Calculated properties

magnesium selenide (MgSe) (R3m) by SCAN+rVV10 → volume 26 Å³/atom
Al2ZnNi3 (P4/mmm) by HSE06 → bulk modulus 162 GPa